DFT results

Tl5Si2 (P-3m1) by r2SCAN => formation energy 0.0 eV/atom
LiV₂Co₂Pd₇ (P4/mmm) by PBEsol => formation energy -0.2 eV/atom
Ga₂Ge₇ (R-3m) by PBEsol => formation energy 0.0 eV/atom
Bi2NiO5 (P-1) by r2SCAN+U+rVV10 => formation energy -1.2 eV/atom
Wadsley–Roth Nb₉VO₂₅ by r2SCAN+rVV10 => formation energy -2.9 eV/atom
GaNbO₂ (R3m) by r2SCAN => formation energy -1.9 eV/atom
CrAu₇Bi (Pmmn) by r2SCAN => formation energy 0.0 eV/atom
Ir₂OS₃ (Cm) by r2SCAN+rVV10 => formation energy -0.6 eV/atom
BiNbSbSe₆ (P1) by r2SCAN+rVV10 => formation energy -0.5 eV/atom
RbMgScF6 (Imma), no spin by r2SCAN+rVV10 => formation energy -3.9 eV/atom
AuInMoS₄ (P2) by r2SCAN+rVV10 => formation energy -0.7 eV/atom
BiNi2ScO6 (R3) by r2SCAN+U => formation energy -1.8 eV/atom
La₂AlWN₅ (P2₁/c) by r2SCAN => formation energy -1.4 eV/atom
Co₂B (Immm), ISPIN = 1 by r2SCAN => formation energy 0.1 eV/atom
SrCu₄O₃ (C2/m) by r2SCAN => formation energy -1.1 eV/atom
Cu2Sb-type MnAlGe (P4/nmm) by PBEsol => formation energy -0.2 eV/atom
FeScRuO₅ (Cc) by r2SCAN+U => formation energy -2.2 eV/atom
Hf5C2 (R-3m) by r2SCAN => formation energy -0.6 eV/atom
PtSnO4 (I41md), no spin by r2SCAN+rVV10 => formation energy -1.3 eV/atom
CoBeB (P2₁/m) by r2SCAN => formation energy -0.1 eV/atom
ZrSi₂N₄ (P2₁/c) by r2SCAN => formation energy -1.4 eV/atom
FeGeS₂ (C222) by r2SCAN+rVV10 => formation energy -0.4 eV/atom
Zr₃Si (P4₂/n) by r2SCAN => formation energy -0.6 eV/atom [experimental value: formation enthalpy -52 kcal/mol (single crystal, 298.15 K)]
TlCaCd4O(OH)6F5 (Pm) by r2SCAN+rVV10 => formation energy -1.8 eV/atom
Pd₃Ge (I4/mmm) by r2SCAN => formation energy -0.3 eV/atom
Fe3GaVO8 (Cm) by r2SCAN+U => formation energy -1.9 eV/atom
La₁₂Cu₅Si₃BSe₁₂S₁₆ (P1) by rev-vdW-DF2 => formation energy -1.6 eV/atom
SrScO (P2/c) by r2SCAN => formation energy -2.1 eV/atom
MnN (P6₃/mmc) by r2SCAN => formation energy -0.5 eV/atom
Ir2SiO6 (P42/mnm) by r2SCAN => formation energy -1.5 eV/atom
AlCr₃S₄ (Pm-3m) by r2SCAN => formation energy -0.8 eV/atom
Ba2SnO3 (P21/c) by r2SCAN => formation energy -2.5 eV/atom